Computed values

## pristine monoclinic HfO2(-111), surface Hf atom (bonded to 6 O, and to S of the adsorbate; 1.1 Å below the adsorbate-free surface's top heavy atom) beside intact adsorbed H2S, at a coverage of 0.76/nm²
r²SCAN ΔSCF on r²SCAN+rVV10 geometries results
remark: its lab check passed, but had no case like this; its calibration, in a metal, may not carry over; at best metastable, as a reacted form is lower; less sure for a transition metal in a compound
Hf 4f7/2 binding energy (referenced to the vacuum level of the adsorbate-free surface, calibrated to one measured line): 21.79 eV